| Crystal | System | Theory | Length of the Si–As bond to the leaving group [angstrom] | abs(ν_imag) [cm⁻¹] |
|---|---|---|---|---|
| third transition state in the aqueous oxidation of the Si-As bond of SiH2(OH)-AsH2 (a cluster model of arsenic-doped silicon) by H2O2 with F⁻ | 3 further explicit waters, etchant at 1 mol/L, its parts already together, multistep oxidation; at this point: As-O forms, O-O breaks and 2 H transfers | B3LYP-D4/C-PCM | 4.843 | 529 |